[PBEsol] anti-NiAs-type NbN: density of states within about 0.4 eV of the Fermi energy = 0.216 states/eV per atom